Computed values

## trirutile zinc tantalate
DFT-PBEsol results
formation enthalpy: -2.58 eV atom⁻¹

## Be2Si2BiSb3 [C2]
DFT-HSE06 results
formation enthalpy: 0.08 eV atom⁻¹

## Ti2GeO [R3m]
r2SCAN+rVV10 results
formation enthalpy: -1.50 eV atom⁻¹

## CaAgBi [F-43m]
DFT-r2SCAN results
formation enthalpy: -0.63 eV atom⁻¹

## RbTlS5 [Cm]
MACE-MPA-0 (machine-learned potential) results
remark: doubtful: it relaxed to a cell whose proportions differ from the given one's by over 8%
formation enthalpy: -0.37 eV atom⁻¹

## HfZr2S6 [P-31m]
HSE06+D3(BJ) results
formation enthalpy: -1.87 eV atom⁻¹

## GaTaSCl4 [C2]
DFT-r2SCAN results
remark: doubtful: it includes the strain energy of another functional's geometry
formation enthalpy: -1.21 eV atom⁻¹

## Sr-Cu-Pd-Ga compound SrCuPdGa2 [I-4m2]
DFT (LDA) results
formation enthalpy: -0.51 eV atom⁻¹

## ordered ZnS0.6Se0.4 [R3m]
DFT-r2SCAN results
formation enthalpy: -0.92 eV atom⁻¹

## Nb-Zn compound Nb5Zn [P-62m]
PET-MAD-S 1.6 (machine-learned potential) results
formation enthalpy: 0.21 eV atom⁻¹

## magnesium scandium iridium silicide (MgScIrSi) [F-43m]
MACE-MPA-0 (machine-learned potential) results
formation enthalpy: -0.52 eV atom⁻¹

## potassium mercury telluride (K2HgTe) [Fm-3m]
DFT-PBEsol results
formation enthalpy: -0.73 eV atom⁻¹

## hafnium zirconium molybdenum nitride (HfZr2MoN4) [I4/mmm]
DFT-HSE06 results
remark: doubtful: it includes the strain energy of another functional's geometry
formation enthalpy: -1.39 eV atom⁻¹

## PSeCl [P2_1/m]
optB88-vdW results
formation enthalpy: -0.30 eV atom⁻¹

## La-Y-Mg compound La2YMg [Pmmm]
AM05 results
formation enthalpy: 0.00 eV atom⁻¹

## CaRhSi5 [P4/mmm]
DFT-HSE06 results
formation enthalpy: -0.14 eV atom⁻¹